Simulation summary

r2SCAN+rVV10 run on 34.2Ta₂O₅·65.8TiO₂ glass (remark: a learned potential made the glass) finished: harmonic heat capacity (500 K) = 0.469 J/(g K), harmonic heat capacity (600 K) = 0.487 J/(g K)
r2SCAN+rVV10 run on 57Bi₂O₃·29.9Al₂O₃·13.1GeO₂ glass (remark: a learned potential made the glass) finished: harmonic heat capacity (500 K) = 0.343 J/(g K), harmonic heat capacity (600 K) = 0.354 J/(g K)
r2SCAN+rVV10 run on amorphous Sn55Ga25Si20 oxide (remark: a learned potential made the glass) finished: harmonic heat capacity (500 K) = 0.525 J/(g K), harmonic heat capacity (600 K) = 0.546 J/(g K)
r2SCAN+rVV10 run on 54.9SiO₂·20.3Al₂O₃·10.5B₂O₃·14.4MgO glass (remark: a learned potential made the glass) finished: harmonic heat capacity (100 K) = 0.272 J/(g K), harmonic heat capacity (150 K) = 0.436 J/(g K), harmonic heat capacity (200 K) = 0.575 J/(g K), harmonic heat capacity (250 K) = 0.691 J/(g K), harmonic heat capacity (300 K) = 0.788 J/(g K), harmonic heat capacity (400 K) = 0.931 J/(g K)
r2SCAN meta-GGA run on amorphous Cu34Zr23P22Fe21 (remark: a learned potential made the glass) finished: harmonic heat capacity (500 K) = 0.396 J/(g K), harmonic heat capacity (600 K) = 0.399 J/(g K)
r2SCAN meta-GGA run on glassy Ta₇₅P₂₅ (at.%) (remark: a learned potential made the glass) finished: harmonic heat capacity (100 K) = 0.109 J/(g K), harmonic heat capacity (150 K) = 0.134 J/(g K), harmonic heat capacity (200 K) = 0.148 J/(g K), harmonic heat capacity (250 K) = 0.156 J/(g K), harmonic heat capacity (300 K) = 0.161 J/(g K), harmonic heat capacity (400 K) = 0.166 J/(g K)
r2SCAN+rVV10 run on (In₂O₃)₀.₄₉₆(SnO₂)₀.₄₅(Ga₂O₃)₀.₀₅₄ glass (remark: a learned potential made the glass) finished: harmonic heat capacity (100 K) = 0.164 J/(g K), harmonic heat capacity (150 K) = 0.239 J/(g K), harmonic heat capacity (200 K) = 0.297 J/(g K), harmonic heat capacity (250 K) = 0.339 J/(g K), harmonic heat capacity (300 K) = 0.369 J/(g K), harmonic heat capacity (400 K) = 0.408 J/(g K)
r2SCAN+rVV10 run on amorphous Al76Si12Zr12 oxide (remark: a learned potential made the glass) finished: harmonic heat capacity (500 K) = 0.895 J/(g K), harmonic heat capacity (600 K) = 0.943 J/(g K)
r2SCAN+rVV10 run on 81.9HfO₂·6.4Al₂O₃·11.7TiO₂ glass (remark: a learned potential made the glass) finished: harmonic heat capacity (500 K) = 0.367 J/(g K), harmonic heat capacity (600 K) = 0.380 J/(g K)
r2SCAN+rVV10 run on Ge₄₄As₂₁Se₃₅ glass (remark: a learned potential made the glass) finished: harmonic heat capacity (500 K) = 0.324 J/(g K), harmonic heat capacity (600 K) = 0.326 J/(g K)
r2SCAN+rVV10 run on 57.1TiO₂·24.3La₂O₃·18.6Al₂O₃ glass (remark: a learned potential made the glass) finished: harmonic heat capacity (100 K) = 0.201 J/(g K), harmonic heat capacity (150 K) = 0.305 J/(g K), harmonic heat capacity (200 K) = 0.387 J/(g K), harmonic heat capacity (250 K) = 0.449 J/(g K), harmonic heat capacity (300 K) = 0.495 J/(g K), harmonic heat capacity (400 K) = 0.556 J/(g K)
r2SCAN+rVV10 run on amorphous Si95Al5 oxynitride with 24% N (remark: a learned potential made the glass) finished: harmonic heat capacity (100 K) = 0.229 J/(g K), harmonic heat capacity (150 K) = 0.382 J/(g K), harmonic heat capacity (200 K) = 0.514 J/(g K), harmonic heat capacity (250 K) = 0.627 J/(g K), harmonic heat capacity (300 K) = 0.722 J/(g K), harmonic heat capacity (400 K) = 0.869 J/(g K)
r2SCAN+rVV10 run on 57.1HfO₂·25.4SiO₂·5.8La₂O₃·11.6TiO₂ glass (remark: a learned potential made the glass) finished: harmonic heat capacity (100 K) = 0.143 J/(g K), harmonic heat capacity (150 K) = 0.213 J/(g K), harmonic heat capacity (200 K) = 0.268 J/(g K), harmonic heat capacity (250 K) = 0.310 J/(g K), harmonic heat capacity (300 K) = 0.342 J/(g K), harmonic heat capacity (400 K) = 0.386 J/(g K)
r2SCAN+rVV10 run on Ge₃₇Se₁₃S₅₀ glass (remark: a learned potential made the glass) finished: harmonic heat capacity (500 K) = 0.451 J/(g K), harmonic heat capacity (600 K) = 0.456 J/(g K)
r2SCAN meta-GGA run on glassy Fe₈₀.₂Si₈.₆B₁₁.₂ (remark: a learned potential made the glass) finished: harmonic heat capacity (500 K) = 0.490 J/(g K), harmonic heat capacity (600 K) = 0.498 J/(g K)
r2SCAN+rVV10 run on amorphous Sn44In21Ga18Al17 oxide (remark: a learned potential made the glass) finished: harmonic heat capacity (100 K) = 0.167 J/(g K), harmonic heat capacity (150 K) = 0.254 J/(g K), harmonic heat capacity (200 K) = 0.323 J/(g K), harmonic heat capacity (250 K) = 0.376 J/(g K), harmonic heat capacity (300 K) = 0.415 J/(g K), harmonic heat capacity (400 K) = 0.466 J/(g K)
r2SCAN+rVV10 run on 82.4SiO₂·9.4Y₂O₃·8.2B₂O₃ glass (remark: a learned potential made the glass) finished: harmonic heat capacity (500 K) = 0.863 J/(g K), harmonic heat capacity (600 K) = 0.918 J/(g K)
r2SCAN meta-GGA run on glassy Co₆₇Si₉B₂₄ (remark: a learned potential made the glass) finished: harmonic heat capacity (500 K) = 0.521 J/(g K), harmonic heat capacity (600 K) = 0.533 J/(g K)
r2SCAN+rVV10 run on amorphous Si64Mg36 oxide (remark: a learned potential made the glass) finished: harmonic heat capacity (100 K) = 0.275 J/(g K), harmonic heat capacity (150 K) = 0.443 J/(g K), harmonic heat capacity (200 K) = 0.581 J/(g K), harmonic heat capacity (250 K) = 0.693 J/(g K), harmonic heat capacity (300 K) = 0.784 J/(g K), harmonic heat capacity (400 K) = 0.918 J/(g K)
r2SCAN meta-GGA run on glassy Zr₇₃Si₂₇ (remark: a learned potential made the glass) finished: harmonic heat capacity (500 K) = 0.326 J/(g K), harmonic heat capacity (600 K) = 0.329 J/(g K)
r2SCAN+rVV10 run on Ge₅Si₁₅Se₈₀ glass (remark: a learned potential made the glass) finished: harmonic heat capacity (100 K) = 0.224 J/(g K), harmonic heat capacity (150 K) = 0.270 J/(g K), harmonic heat capacity (200 K) = 0.297 J/(g K), harmonic heat capacity (250 K) = 0.313 J/(g K), harmonic heat capacity (300 K) = 0.323 J/(g K), harmonic heat capacity (400 K) = 0.335 J/(g K)
r2SCAN+rVV10 run on amorphous Zr46Hf24Ti16Lu14 oxide (remark: a learned potential made the glass) finished: harmonic heat capacity (100 K) = 0.150 J/(g K), harmonic heat capacity (150 K) = 0.231 J/(g K), harmonic heat capacity (200 K) = 0.294 J/(g K), harmonic heat capacity (250 K) = 0.341 J/(g K), harmonic heat capacity (300 K) = 0.375 J/(g K), harmonic heat capacity (400 K) = 0.419 J/(g K)
r2SCAN+rVV10 run on 36.1Al₂O₃·29.9BaO·17.7HfO₂·16.3SrO glass (remark: a learned potential made the glass) finished: harmonic heat capacity (500 K) = 0.520 J/(g K), harmonic heat capacity (600 K) = 0.540 J/(g K)
r2SCAN+rVV10 run on 50PbO·50ZrO₂ glass (remark: a learned potential made the glass) finished: harmonic heat capacity (500 K) = 0.332 J/(g K), harmonic heat capacity (600 K) = 0.340 J/(g K)